Calculated properties

Cd₃SiO₅ (cadmium oxyorthosilicate) (#129), neutral V_Cd (5-fold site), supercell of 36 atoms | DFT-PBE | mean outward shift of the defect site's first shell of neighbours: 0.092 Å | largest shift of a host atom: 0.268 Å
Cu₂SnMoS₆ (#146) | DFT-PBE | lattice constant a: 6.270 Å | lattice constant c: 17.31 Å
Ge₂Si (#6), B_Si (site 2 of 4), 1 out of 8 | r²SCAN+rVV10 (remark: doubtful: it includes the strain energy of another functional's geometry) | substitution energy: 0.80 eV
BeHg₃Zn₂S₆ (#8) | DFT-r2SCAN | energy of formation: -0.54 eV per atom
ZnCdTe₂ (#115) | DFT-PBE | calculated widest gap near the Fermi level: 0.833 eV | calculated gap between filled and empty levels: 0.833 eV
TiNbO₄(010) surface (#30), 9.3 Å slab | DFT-PBEsol | surface energy: 1.26 J/m²
TaNbSe3 (P21/m), (010) surface, 6.9 Å film | RPBE | density of states within about 0.2 eV of the Fermi level: 0.480 states/eV per atom
La₄N₃HF₂ (#6) | DFT-PBE (remark: doubtful: it includes the strain energy of another functional's geometry) | energy of mixing from La4N3F3 and La4N3H3 in the P2/m structure: -1.382 meV/atom
Ti₂CN (#25) | DFT (LDA) (remark: doubtful) | density of states within about 0.4 eV of the Fermi level: 0.664 states/eV per atom
SnGeBi₄Se₄Te₄, nanosheet | DFT (LDA) (remark: doubtful) | ionization potential: 5.12 eV
Sn2BiSb3Te8 (Pm), sheet, 1 layer | DFT (LDA) | electron affinity: 4.46 eV
GeSc₂Te₄(100) surface (#119), 5.9 Å slab | DFT-PBEsol | ionization potential: 5.12 eV